At the r2SCAN level, strontium rhodium copper antimonide (SrRhCuSb$_2$) (P4/nmm, tetragonal) shows a resistivity times mean free path along worst axis of 81.8 ×10⁻¹⁶ Ω m².

According to r2SCAN, CaLaAuSi3 (Fmmm, no. 69) has a resistivity times mean free path along worst axis of 34.4 ×10⁻¹⁶ Ω m².

According to r2SCAN, Sc2InS (R3m) has a resistivity times mean free path along worst axis of 36.5 ×10⁻¹⁶ Ω m².

At the r2SCAN level, the La-Au-Al compound La$_2$AuAl (P2$_1$/m, monoclinic) shows a resistivity times mean free path along worst axis of 37.9 ×10⁻¹⁶ Ω m².

According to r2SCAN, Mg5PdIn6 (Immm) has a resistivity times mean free path along worst axis of 11.5 ×10⁻¹⁶ Ω m².

At the r2SCAN level, the Yb-Hg-Sn compound YbHgSn (P6$_3$mc, hexagonal) shows a resistivity times mean free path along worst axis of 93.3 ×10⁻¹⁶ Ω m².

At the r2SCAN level, the Pd-Cu-Sn compound PdCuSn$_4$ (I4/mcm, tetragonal) shows a resistivity times mean free path along worst axis of 18.0 ×10⁻¹⁶ Ω m².

According to r2SCAN, TaNbMo2 (P4/mmm) has a resistivity times mean free path along worst axis of 7.15 ×10⁻¹⁶ Ω m².

At the r2SCAN level, the Ta-Pd-Au compound TaPdAu (Imm2, orthorhombic) shows a resistivity times mean free path along worst axis of 30.6 ×10⁻¹⁶ Ω m².

According to r2SCAN, the Co-Ir compound CoIr (Pnma, orthorhombic) has a resistivity times mean free path along worst axis of 9.33 ×10⁻¹⁶ Ω m² and a spin polarisation of current of -35 %.

At the r2SCAN level, VNi2P3 (Pmc21) shows a resistivity times mean free path along worst axis of 23.8 ×10⁻¹⁶ Ω m².

At the r2SCAN level, tantalum gallium boride (Ta$_3$GaB$_2$) (P6$_3$/mmc, hexagonal) shows a resistivity times mean free path along worst axis of 25.6 ×10⁻¹⁶ Ω m².

At the r2SCAN level, the Ca-Y-Pt compound CaY$_3$Pt$_2$ (Pmc2$_1$, orthorhombic) shows a resistivity times mean free path along worst axis of 44.7 ×10⁻¹⁶ Ω m².

According to r2SCAN, scandium tantalum germanide (ScTaGe) (P4/nmm, tetragonal) has a resistivity times mean free path along worst axis of 31.6 ×10⁻¹⁶ Ω m² and a spin polarisation of current of 20 %.

At the r2SCAN level, SrAu6Ge3 (R3) shows a resistivity times mean free path along worst axis of 20.9 ×10⁻¹⁶ Ω m².

According to r2SCAN, Ru2Pt (I4/mmm) has a resistivity times mean free path along worst axis of 10.7 ×10⁻¹⁶ Ω m².

At the r²SCAN+rVV10 level, Y3Se4 (I4/mmm) shows a resistivity times mean free path along worst axis of 36.8 ×10⁻¹⁶ Ω m².

According to r2SCAN, Sc3RuC4 (Immm) has a resistivity times mean free path along worst axis of 68.0 ×10⁻¹⁶ Ω m².

At the r2SCAN level, the Ni-Ru-Ir compound NiRuIr$_2$ (P4/mmm, tetragonal) shows a resistivity times mean free path along worst axis of 6.38 ×10⁻¹⁶ Ω m² and a spin polarisation of current of -3 %.

According to r2SCAN, the Mg-Ir-Sn compound MgIr$_2$Sn (P4/mmm, tetragonal) has a resistivity times mean free path along worst axis of 22.4 ×10⁻¹⁶ Ω m².

According to r2SCAN, Zn3Ga3Al (P63/m) has a resistivity times mean free path along worst axis of 7.40 ×10⁻¹⁶ Ω m².

According to r2SCAN, calcium gold zinc germanide (Ca$_2$Au$_3$ZnGe$_4$) (P$\bar{4}$m2, tetragonal) has a resistivity times mean free path along worst axis of 23.9 ×10⁻¹⁶ Ω m².

According to r2SCAN, the Mg-Zr compound Mg$_7$Zr (P$\bar{6}$m2, hexagonal) has a resistivity times mean free path along worst axis of 16.7 ×10⁻¹⁶ Ω m² and a spin polarisation of current of 5 %.

At the r2SCAN level, the La-Pd-Au compound LaPdAu (Cmcm, orthorhombic) shows a resistivity times mean free path along worst axis of 23.7 ×10⁻¹⁶ Ω m².